Simulation summary

formula; space group; case; method; remark; result
aqueous half-reaction [Co(OH)4(H2O)2]⁻ + e⁻ ⇌ [Co(OH)4]²⁻ + 2 H2O; -; -; r2SCAN-D4/SMD//B3LYP-D4 with 12 explicit outer waters; the method's mean absolute error on like measurements is 0.30 V; standard reduction potential vs SHE 0.02 V
polar orthorhombic (Pca21) Hf0.5Zr0.5O2 with Ti on 18.8% of the cation sites; -; zero pressure, one Hf13Zr13Ti6O64 SQS; GGA-PBEsol; -; "mean static permittivity (at fixed strain) 31.3; static permittivity along the long axis a (at fixed strain) 26.0; static permittivity along b (at fixed strain) 35.3; static permittivity along the polar axis c (at fixed strain) 32.5"
amorphous mixed oxide of indium, gallium and zinc in the atomic proportions 5:1:3; -; O atom (bonded to 1 In, 1 Ga and 2 Zn at 1.83 to 2.31 Å), undefected host, quenched structure no. 4; HSE06 on r2SCAN geometries; "such values missed their lab check; a learned potential made the glass"; quadrupole coupling C_Q of ¹⁷O 2.62 MHz
cubic InP; F-43m, no. 216; indium vacancy, charge 0, spin 1/2, about Cs symmetry, nucleus: In with 3 P at 2.59 to 2.70 Å and 1 In at 3.09 Å, 3.65 Å from the atom with the most spin, mean of 2 alike; DD-PBE0 on HSE06 geometries; "a lower, rearranged state exists; the state is in doubt"; net spin on the atom (in its Voronoi cell) 0.063 electrons
α-Al2O3; -; hydrogen–oxygen complex (H_i–O_i), charge -1, C1 symmetry, atom: the defect's H, with 1 O as neighbours; r²SCAN; -; "distance H···O (to the nearest acceptor that the O-H faces) 1.39 Å; distance O···O (to the nearest acceptor that the O-H faces) 2.32 Å; angle O-H···O (to the nearest acceptor that the O-H faces) 153 degrees"
hexagonal Ru; P63/mmc, no. 194; ledge along [0001] on the (10-10)-oriented surface, one-layer step derived from non-reconstructed vicinal (3-1-20), 6.7 Å terraces capped by a narrowly spaced plane pair, energetically preferred edge termination at the PBEsol level, its lowest-coordination site being Ru with 7 nearest neighbors; r2SCAN+rVV10 on rescaled PBEsol geometries; "this method missed its lab check; run without spin, though a magnetic state lies lower"; "step formation energy per period 1148 meV; step formation energy per length 269.8 meV/Å"
amorphous mixed oxide of indium, gallium and zinc in the atomic proportions 1:2:1; -; O atom (bonded to 1 In and 2 Ga at 1.85 to 2.23 Å) (the lower in coupling of 2 such), undefected host, quenched structure no. 1; r²SCAN; "such values missed their lab check; a learned potential made the glass"; "quadrupole coupling C_Q of ¹⁷O 4.48 MHz; field-gradient asymmetry η 0.37"
adsorbed SiCl4 on rutile TiO2(110) after fluorination to 5.2 terminal plus 5.2 bridging F per nm²; -; molecularly adsorbed at 0.87 per nm²; rev-vdW-DF2//r2SCAN+rVV10; "not checked against measurements; depends on the slab's thickness; the surface is metastable, as it has a lower form"; adsorption energy (negative if bound) -0.30 eV